According to HISS, Ti on B's site in cubic BAs (F-43m) (net spin 1 μB at charge 0 and 2 μB at charge -1) (remark: such values missed their lab check) has a vertical emission energy if radiative (electron capture at charge 0) of 0.58 eV, a vertical photoionization energy (electron release from charge -1) of 0.64 eV, a vertical emission energy if radiative (hole capture at charge -1) of 1.51 eV and a vertical photoionization energy (hole release from charge 0) of 1.57 eV.

At the DFT (r2SCAN) level, a Pt–F defect pair (Pt(Si)–F(i)) in Si (elemental silicon) (net magnetization 0 μB (q = +1), 1 μB (q = 0), metastable geometry for q = +1) (remark: such energies were too low in their lab check) shows a vertical emission energy if radiative (electron capture at charge +1) of 0.28 eV, a vertical photoionization energy (electron release from charge 0) of 0.47 eV, a vertical emission energy if radiative (hole capture at charge 0) of 0.30 eV and a vertical photoionization energy (hole release from charge +1) of 0.49 eV.